DFT results

compound & symmetry & theory & result \\
\hline
PbFCl-type GdOCl & - & r2SCAN & rms atomic displacement of gadolinium per Cartesian direction at 298 K 0.074 Å; rms atomic displacement of oxygen per Cartesian direction at 298 K 0.080 Å; rms atomic displacement of chlorine per Cartesian direction at 298 K 0.108 Å \\
Rb$_4$CdBr$_6$ & R$\bar{3}$c & r2SCAN+rVV10 & rms atomic displacement of rubidium per Cartesian direction at 298 K 0.171 Å; rms atomic displacement of cadmium per Cartesian direction at 298 K 0.136 Å; rms atomic displacement of bromine per Cartesian direction at 298 K 0.155 Å \\